Task: estimate the HSE06 result for In2GeSe (I-42d).
Answer: net magnetic moment μ 0.0 μ_B/atom